Calculated properties

hydrogen interstitial close to the amorphous Y₂O₃/amorphous SiO₂ interface, depth of 3.9 Å in amorphous SiO₂ from interface 1, 1 O neighbor(s) in charge state +1, 1 Si neighbor(s) in charge state -1 by r2SCAN (remark: one site in one model; its depth differs with its charge; the same calculation in HSE06 missed its lab check) → thermodynamic charge-state transition energy (+1/-1) measured from the valence band top of amorphous Y₂O₃ 2.30 eV
fragmentation of surface-bound Ti(CH₃)Cl₃ into surface-bound TiCl₃ and CH₃ on aluminum-terminated Al₃Ti(110) with 17.1 predeposited aluminum atoms per square nanometer, lateral cell area: 1.4 nm² by RPBE//rev-vdW-DF2 (remark: the path may rise further; only an estimate, as no saddle converged; the reactant is unbound in this method, so this means little) → ETS − EIS, with the adsorbed reactant as initial state 0.28 eV